At the PET-OMAD-S+D3(BJ) (machine-learned potential) level, Ag2HgCl2Br2 (C2) shows an E_form of -0.5 eV atom⁻¹.

According to r²SCAN, NaSr2AcSe4 (P2/m) has an E_form of -2.2 eV atom⁻¹.

According to MS-B86bl, Nb2AlN (R-3m) has an E_form of -0.6 eV atom⁻¹.

At the r²SCAN level, Ti3MoIn2 (P4/mmm) shows an E_form of -0.3 eV atom⁻¹.

At the MACE-MPA-0 (machine-learned potential) level, Rb6Cl2IBr3 (C2) shows an E_form of -1.9 eV atom⁻¹.

According to WC, MgGa2HfO6 (R3) has an E_form of -2.6 eV atom⁻¹.

Measurements on NbCo2 (Fd-3m) find a formation enthalpy of -13.7 kcal/mol (298 K). According to RPA@PBEsol, NbCo2 (Immm) (remark: doubtful: it includes the strain energy of another functional's geometry) has an E_form of 0.1 eV atom⁻¹.

At the GGA-PBEsol level, CaAs2 (P21/m) shows an E_form of -0.8 eV atom⁻¹.

According to GGA-PBEsol, Cd2ZnS2Te (I-4m2) has an E_form of -0.5 eV atom⁻¹.

According to PET-OMat-S (machine-learned potential), Hg3In3AsP2Se3 (Cm) has an E_form of -0.2 eV atom⁻¹.

According to SevenNet-l3i5 (machine-learned potential), pyrite-type PdN2 (Pa-3) has an E_form of 0.4 eV atom⁻¹.

At the PET-OMat-S (machine-learned potential) level, CdGe4Te5 (I4/mmm) shows an E_form of -0.1 eV atom⁻¹.